{"compound": "tetragonal CuAl₂", "space_group": "I4/mcm, no. 140", "system": "Mg randomly substituted for Al, 6.2 per 100 lattice sites, or 9% of the Al sites", "method": "DFT (PBEsol)", "root-mean-square displacement of the atoms from their lattice sites [Å]": 0.07, "largest principal strain against the perfect crystal at equal volume (in any cell, uncertain by up to 2 points) [%]": 0.8}